Simulation summary

DFT-PBEsol predicts that CsMg3ZnPAs2 [Pmm2] (-1.5% (010) biaxial strain) has an electron effective mass of 0.30 electron masses. LAK predicts that MgSn4Te5 [I4/m] has an electron effective mass of 0.27 electron masses. WC predicts that GaAl2As3 [P3m1] has an electron effective mass of 0.08 electron masses. r2SCAN+D3(BJ) gives SrCaP4O8 [Cm] an electron effective mass of 0.90 electron masses. DFT (r2SCAN) predicts that LiBa4TaNb2O12 [I4/mmm] has an electron effective mass of 0.94 electron masses. DFT (r2SCAN) gives Cd4SnSiO8 [P2/m] an electron effective mass of 0.20 electron masses. DFT-PBEsol gives Cu2InAlO4 [P2/m] (-1% (100) biaxial strain) an electron effective mass of 0.57 electron masses. r2SCAN+D3(BJ)-ATM gives C6H4BrNO [P2_1/c] (remark: doubtful) an electron effective mass of 5.77 electron masses. DFT (LDA) predicts that CH4N2Se [P-42_1m] (+3% (001) biaxial strain) (remark: doubtful: the result may have an error that comes from the set-up or the analysis) has an electron effective mass of 2.02 electron masses. r2SCAN+rVV10 gives Sn4PtS10 [C2/m] an electron effective mass of 0.57 electron masses. DFT-PBEsol gives TiRuAl2 [F-43m] (+0.75% (111) biaxial strain) an electron effective mass of 0.40 electron masses. DFT (r2SCAN) gives Ca2Hf2S3O3 [Fmm2] an electron effective mass of 0.48 electron masses.